Computed values

crystal  space group  case  theory  mean distance from Nb to its 7 nearest neighbours [Å]
Hf₂NbWO₈  P1  1 + 1 superlattice  GGA-PBE  2.129